Computed values

Q: What does rev-vdW-DF2 give for the tetragonal ScRh4(110) surface [No. 87] (4.3-Å-thick slab) (remark: doubtful: it includes the strain energy of another functional's geometry)?
A: The surface energy is 2.5 J/m².

Q: What does HSE12s give for the orthorhombic dicalcium stannate(100) surface [No. 55] (11.5-Å-thick slab) (remark: doubtful: it includes the strain energy of another functional's geometry)?
A: The surface energy is 1.7 J/m².

Task: estimate the MACE-MPA-0 (machine-learned potential) result for the monoclinic PtNi2Cu3(010) surface [No. 8] (5.2-Å-thick slab).
Answer: surface energy 1.7 J/m²

Task: estimate the HSE12s result for the hexagonal AuInBi(11-20) surface [No. 186] (9.0-Å-thick slab) (remark: doubtful: it includes the strain energy of another functional's geometry).
Answer: surface energy 0.3 J/m²

Q: What does DFT (LDA) give for the orthorhombic TaV2Si6(001) surface [No. 21] (12.8-Å-thick slab) (remark: doubtful: it includes the strain energy of another functional's geometry)?
A: The surface energy is 2.6 J/m².

Task: estimate the DFT-PBEsol result for the tetragonal SrMgPt2Zn(100) surface [No. 119] (8.3-Å-thick slab).
Answer: surface energy 1.1 J/m²

Q: What does DFT-PBEsol give for the orthorhombic NbPt2(100) surface [No. 71] (4.2-Å-thick slab)?
A: The surface energy is 2.6 J/m².

Task: estimate the DFT-HSE06 result for the orthorhombic zinc tin trioxide(010) surface [No. 30] (7.8-Å-thick slab).
Answer: surface energy 1.2 J/m²

Q: What does PET-MAD-S 1.6 (machine-learned potential) give for the tetragonal BaAuSn3(100) surface [No. 107] (7.5-Å-thick slab)?
A: The surface energy is 0.5 J/m².

Q: What does vdW-DF2 give for the tetragonal ordered Mg0.75Zn0.25Au(110) surface [No. 123] (11.5-Å-thick slab) (remark: doubtful: it includes the strain energy of another functional's geometry)?
A: The surface energy is 0.5 J/m².

Q: What does DFT-HSE06 give for the (110) surface of Tl2Cu2GeTe4 [Fmm2] (16.5 Å film)?
A: The surface energy is 0.1 J/m².

Task: estimate the DFT-HSE06 result for the orthorhombic Ti2NbAl3(100) surface [No. 65] (9.9-Å-thick slab) (remark: doubtful: it includes the strain energy of another functional's geometry).
Answer: surface energy 1.9 J/m²

Task: estimate the SCAN+rVV10 result for the orthorhombic BaCaCdAsBi(110) surface [No. 36] (8.9-Å-thick slab) (remark: doubtful: it includes the strain energy of another functional's geometry).
Answer: surface energy 0.8 J/m²

Q: What does DFT-PBEsol give for the (11-20) surface of Pt3Cu4Al [R3m] (6.8 Å film)?
A: The surface energy is 1.8 J/m².

Q: What does DFT-PBEsol give for the (11-20) surface of Cr2GaC [R-3m] (7.1 Å film)?
A: The surface energy is 2.6 J/m².

Q: What does DFT-r2SCAN give for the (10-10) surface of CaAgBi [P63mc] (12.5 Å film)?
A: The surface energy is 0.8 J/m².